ordered Si0.5Ge0.5 [No. 69], 1 GPa | HSE06 | cell volume per atom: 22.3 Å^3/atom
Al3PSb2 [No. 156] | AM05 | cell volume per atom: 26.3 Å^3/atom